r²SCAN run on MnNi2SnN [P4/mmm] finished: density of states within about 0.4 eV of the Fermi level = 0.447 states/eV per atom, spin polarisation near the Fermi level = 9.31 %, highest zone-centre vibration of the computed cell = 593.0 cm⁻¹, largest spin moment on one atom = 2.934 μB
PET-OMat-S (machine-learned potential) run on AgBaGa6 [#123] finished: energy of formation = -0.3 eV/atom